Within r2SCAN, RhNiMo [Imm2, no. 44] is found to have a permittivity at 633 nm (ε1) of -2.4 and a permittivity at 633 nm (ε2) of 40.